[DFT-PBEsol] W3Mo4 [C2/m], (110) surface, 12.9 Å film: surface energy = 3.4 J/m²
[DFT-HSE06] Ga5IrZr3 [#157], neutral vacant zirconium site (VZr), supercell of 27 atoms: density of states within about 0.4 eV of the Fermi level = 0.243 states/eV per atom
[HISS] Ga2Cu3Y(10-10) surface [#194], 10.6 Å thick (remark: doubtful: it includes the strain energy of another functional's geometry): surface energy = 1.6 J/m²
[DFT (LDA)] PtCo2Si2(100) surface [#127], 9.9 Å thick: work function = 5.0 eV
[DFT-PBEsol] wolframite-type NiMoO4 [P2/c], Co substituting for Ni, 1 in 4 (remark: not the ground state): net spin moment of the cell = 9 μB, largest spin moment on one atom = 2.456 μB
[SevenNet-0 (machine-learned potential)] CuNb2CS2 [#156]: volume = 15 Å³ per atom
[DFT-r2SCAN] VTiC(11-20) surface [#160], 6.0 Å thick: surface energy = 3.1 J/m²
[PET-MAD-S 1.6 (machine-learned potential)] ScTe4 [#124]: bulk modulus = 28 GPa
[HISS] PtIr5Sc6 [#65]: density of states within about 0.4 eV of the Fermi level = 0.220 states/eV per atom
[DFT-HSE06] Sc4P3Te [#194]: formation energy = -1.7 eV per atom
[PET-MAD-S 1.6 (machine-learned potential)] Na6AsPS8 [#6]: formation energy = -1.0 eV per atom
[MACE-MPA-0 (machine-learned potential)] Ni7HfAs2 [#139], neutral vacant arsenic site (VAs), relative to the pure elements, supercell of 50 atoms: formation energy = 2.5 eV
[HSE06+D3(BJ)] Sn3GeSSe7 [#156], substitutional bismuth on the selenium site (BiSe) (site 6 of 7), sublattice concentration 1/21 (remark: doubtful: it includes the strain energy of another functional's geometry): substitution energy = 1.8 eV
[DFT (LDA)] In4SbTe3(100) surface [#139], 15.3 Å thick (remark: doubtful: it includes the strain energy of another functional's geometry): surface energy = 0.4 J/m²
[DFT-PBEsol] Au8Cu [I4/mmm], neutral Cu-on-Au antisite (next to 10 Au and 2 Cu), 27-atom cell, Cu-rich: formation energy = 0.0 eV
[DFT-PBEsol] Hf3Zr6Ti3Fe2Se4 [P31m]: formation energy = -0.7 eV per atom
[DFT-r2SCAN] ordered Sn0.1Ge0.3Si0.6 [#119]: lattice constant a = 3.969 Å, lattice constant c = 28.12 Å
[SevenNet-0 (machine-learned potential)] Pt2VTa [#12]: shear modulus (Hill average) = 31.60 GPa, Young's modulus (Hill average) = 90.82 GPa, highest zone-centre vibration of the computed cell = 258.4 cm⁻¹, energy of mixing from VPt and TaPt in the Pmma structure = -61.55 meV/atom, Poisson's ratio (Hill average) = 0.437, longitudinal speed of sound in a polycrystal = 4.149 km/s
[DFT-r2SCAN] Sr2TeH2 [I4/mmm], (100) surface, 12.3 Å film: ionization potential = 2.4 eV
[DFT-PBEsol] ordered Si0.5Ge0.5(100) surface [#5], slab thickness 12.3 Å, H-passivated: calculated smallest direct gap = 1.370 eV
[r²SCAN-L] Mg2SrI6, two-dimensional structure: electron affinity = 2.6 eV
[vdW-DF-cx] CuNi3 [#123]: calculated band gap = 0.0 eV
[SCAN] rock-salt GaTe [Fm-3m]: calculated band gap = 0.0 eV [observed: GaTe (C2/m): band gap 1.8 eV (0 K)]
[DFT-r2SCAN] Ge2Si10H3, two-dimensional structure, F substitution at the outermost H sites: electron affinity = 6.1 eV